DFT results

1. CdTe in R-3m: r2SCAN+rVV10 shifted to the HSE06 gap calculated offset of the absorption onset above the band gap 0.58 eV, photon energy at which the direct absorption coefficient reaches 10 μm⁻¹ 2.50 eV, 589 nm absorption coefficient due to k-conserving transitions 0.36 per μm, ideal solar cell efficiency η (thickness L = 0.5 μm, direct absorption) 13.7 %